We ran DD-PBE0 on HSE06 geometries on Ag on Ga's site in wurtzite GaN (space group P63mc) (charge +1, spin 3/2, about C3v symmetry, nucleus: Ga with 4 N at 1.94 to 1.95 Å, 5.52 Å from the atom with the most spin, mean of 3 alike) and found that its quadrupole coupling eQVzz/h of ⁶⁹Ga is 2.00 MHz and its net spin on the atom (in its Voronoi cell) is -0.001 electrons.